* CuGaNiSr (R3m, rhombohedral): DFT-HSE06 theoretical band-gap energy 0.00 eV